crystal, space group, case, theory, remark, result
FeZrBa2O6, Fm-3m, -, PBEsol, doubtful, formation energy -2.7 eV per atom
Ga3ZnY, I4mm, -, r2SCAN, -, computed band gap 0.0 eV
RbAlPH, P63mc, "+3% biaxial strain in the (0001) plane, other dimensions held", PET-OMAD-S (machine-learned potential), without LO-TO splitting, highest zone-center phonon frequency 1615 cm⁻¹
PbSnNb10, C2/m, -, PBEsol, doubtful: it relaxed to a cell whose proportions differ from the given one's by over 8%, formation energy 0.0 eV per atom
Zn2Ba2AsSbF2, P4mm, -1.5% uniaxial deformation along [100], r2SCAN, doubtful: the gap is so narrow that the bands may be crossed or inverted, computed band gap 0.1 eV
Ir2CuAl, P4mm, -, PET-MAD-S 1.6 (machine-learned potential), without LO-TO splitting, highest zone-center phonon frequency 334 cm⁻¹
ZnLiRbO2, P3m1, -, r2SCAN, -, formation energy -1.6 eV per atom
IrRuZrSi2, I-4m2, -, r2SCAN-L, -, density of states within about 0.2 eV of the Fermi level 0.424 states/eV per atom
Ag2CuC3N3Se2S, Cm, -, r2SCAN+D4, -, mean electron effective mass 0.53 electron masses
Sn2MoNb5, P-4m2, -, r2SCAN, -, volume 18 Å³ per atom
Al4Cu3Pt, P4/mmm, -, HSE06, -, density of states within about 0.2 eV of the Fermi level 0.204 states/eV per atom
Au2CaSrP2, Imm2, -, PET-OMat-S (machine-learned potential), -, bulk modulus 65 GPa
Pb6SSe5, C2/m, -, GFN1-xTB (tight binding), -, bulk modulus 100 GPa
AlHfSr2O6, Fm-3m, -, OFR2, -, density of states within about 0.2 eV of the Fermi level 0.460 states/eV per atom
orthorhombic AlYO3, -, "uniaxial strain ∥ [100]: +2.4%, transverse dimensions constant", r2SCAN+D3(BJ), without LO-TO splitting, highest zone-center phonon frequency 720 cm⁻¹
AlPt2CdBa, I-4m2, in the unit cell of BaCdPt2In, PBEsol, doubtful: it relaxed to a cell whose proportions differ from the given one's by over 8%, lowest optical phonon at the zone centre (negative if imaginary) 57.28 cm⁻¹
SnGe3C8, P3m1, -, r2SCAN, -, density of states within about 0.4 eV of the Fermi level 0.050 states/eV per atom
beta-V2O5, -, +1.2% uniaxial deformation along [100], HSE06+D3(BJ), -, lowest optical phonon at the zone centre (negative if imaginary) 90.09 cm⁻¹
ZnHf3, P4/mmm, -, r2SCAN, -, formation energy -0.1 eV per atom
AgPd4, R-3m, -, PBEsol, without LO-TO splitting, highest zone-center phonon frequency 219 cm⁻¹
In6N3PAs2, P31m, -, PBEsol, -, density of states within about 0.4 eV of the Fermi level 0.155 states/eV per atom; shear modulus (Hill average) 26.24 GPa; Young's modulus (Hill average) 70.94 GPa; elastic constant C11 110.9 GPa; elastic constant C12 62.93 GPa; elastic constant C13 54.86 GPa
Tl2Ga2In3P7, R3m, -, HSE06, -, formation energy -0.2 eV per atom
Pt5Au, P4/mmm, +1.2% biaxial strain in the (001) plane, optB88-vdW, -, volume 16 Å³ per atom
NbTaLi2O6, Amm2, -0.5% (001) biaxial strain, r2SCAN, -, volume 14 Å³ per atom